Simulation summary

crystal, space group, system, method, remark, result
YTe2(100), P4/nmm, "YTe2-terminated, with YTe2 beneath", r²SCAN+rVV10, -, tensile surface stress τ averaged over in-plane directions 0.8 N/m
AlMnNd3S7(10-11), P63, "S-terminated, with S and Nd beneath", r2SCAN, -, mean surface energy γ 0.83 J/m^2; average tensile surface stress (τ_11 + τ_22)/2 0.0 N/m
InF3, R-3c, Mg_{In} defect, r²SCAN with HSE06 band edges, further charges may be stable, photoluminescence linewidth at 300 K for recombination of a conduction-band electron with the defect in charge state 0 0.83 eV
ScB4(100), P4/mbm, "ScB-terminated, with B beneath", r2SCAN, -, tensile surface stress τ averaged over in-plane directions 0.0 N/m
Ge0.633Pt0.367Te, Fm-3m, random alloy, r²SCAN+rVV10, -, average volume per atom 24 Å^3/atom
Mg3CdTe4, P-4m2, "Te on Cd's site, in the growth that favours it most", r²SCAN+rVV10 with HSE06 band edges, -, E_form at the VBM (q = +2) 0.39 eV; E_form at the VBM (q = +1) 0.73 eV; E_form at the VBM (q = 0) 1.52 eV; E_form at the VBM (q = -1) 3.22 eV; E_form at the VBM (q = -2) 4.94 eV
m-HfO2, -, (V_{Hf}–H_{i}) defect complex, HSE06, the host may rearrange around v_Hf–H_i(+1); the host may rearrange around v_Hf(0), binding energy of the complex for (V_{Hf}–H_{i})[+] from V_{Hf}[0] + H_{i}[+] (energy released on pairing) 0.85 eV
YF3, Pnma, "Ge interstitial migration, orthorhombic, q=+4", r2SCAN, -, barrier to migration in the [0 1 0] direction 1.97 eV; three-dimensional diffusion barrier (upper limit) 2.41 eV
walstromite (Ca2BaSi3O9), -, "(001) slab, O-terminated, with 2 O beneath", r2SCAN, -, tensile surface stress τ averaged over in-plane directions 0.8 N/m
ordered In0.5Al0.5N, I-42d, Mg_{In} defect, r²SCAN with HSE06 band edges, further charges may be stable, photoluminescence linewidth at 300 K for recombination of a conduction-band electron with the defect in charge state 0 0.48 eV
In2CaO4(100), Fd-3m, "terminated by half a plane of Ca, with 2 O beneath, from the bulk band edges", HSE06, -, E_vac − E_VBM 6.5 eV
bixbyite Y2O3, -, (Zr_{Y}–Zr_{Y}) defect complex, HSE06, -, net spin magnetic moment m_s at defect charge +2 0 Bohr magnetons; net spin magnetic moment m_s at defect charge 0 0 Bohr magnetons; net spin magnetic moment m_s at defect charge -1 1 Bohr magnetons; net spin magnetic moment m_s at defect charge -2 0 Bohr magnetons
Sc4BS3, Cmmm, "(201) surface, ending in Sc over Sc2BS3", r2SCAN, -, surface energy 0.8 J/m^2
Al2Ru3La5(110), I213, "terminated by half a plane of LaRu, with La beneath", r2SCAN, -, "surface relaxation Δz of the outer La atoms (relative to the slab center, outward positive) 0.04 angstrom; surface relaxation Δz of the outer Ru atoms (relative to the slab center, outward positive) -0.66 angstrom"
TiIn2O5, Pnma, "H_{i} defect, optimal growth conditions for forming the defect", r²SCAN with HSE06 band edges, -, E_form at the VBM (q = +1) -1.85 eV; E_form at the VBM (q = 0) 1.84 eV; E_form at the VBM (q = -1) 5.83 eV
CuAsO4, C2/m, -, r²SCAN+rVV10, -, electron affinity E_EA of the free-standing monolayer 7.39 eV; layer thickness z_max − z_min from atomic coordinates 2.27 angstrom; interlayer distance in the bulk crystal 3.91 angstrom; shortest interlayer contact 2.86 angstrom
Al14Mg3O24, Cm, "H_{i} defect, optimal growth conditions for forming the defect", r²SCAN with HSE06 band edges, further charges may be stable, energy of defect formation with the Fermi level at the gap centre 0.41 eV
monoclinic Dy2O3, -, O_{i} defect, r²SCAN with HSE06 band edges, further charges may be stable; 4f levels left out, transition level ε(2−/0) measured from the VBM 2.34 eV; transition level ε(2−/0) measured down from the CBM 3.22 eV
metacinnabar (HgS), -, Cu at infinite dilution, r²SCAN+rVV10, it replaces Hg; with a chemical potential of -0.4 eV for the replaced atom, solution energy E_sol (elemental solute reference) -0.09 eV
Bi2Te2S, R-3m, -, r²SCAN+rVV10, -, exfoliation energy 18.1 meV/Å²; E_exf 57 meV per atom; monolayer E_vac − E_VBM 5.67 eV
AuAsO4, C2/c, H_{i} defect, r²SCAN with HSE06 band edges, -, transition level ε(0/+) measured from the VBM 1.92 eV; transition level ε(0/+) measured down from the CBM 1.80 eV
Sr3B2S6, C2/c, "V_{Sr} defect, Wyckoff position 4e (0, 0.02, 0.25), at the chemical potential limit most favorable to the defect", r²SCAN with HSE06 band edges, -, E_form at the VBM (q = +2) 1.07 eV; E_form at the VBM (q = 0) 1.45 eV; E_form at the VBM (q = -1) 2.23 eV; E_form at the VBM (q = -2) 3.45 eV
ordered Si0.5Ge0.5, -, "Cu interstitial migration, ordered zinc-blende, q=0, unpaired electrons: 1", r2SCAN, "At the lowest form or the saddle a carrier is only weakly bound, and spreads over much of the supercell; The lowest form's or the saddle's largest moves, in the smaller cell and then in HSE06, add up to over 0.8 Å, so HSE06's value is less sure", activation energy for 3D migration 0.35 eV
RhLa(010), Cmcm, "La-terminated, with Rh beneath", r2SCAN, -, work function φ 2.8 eV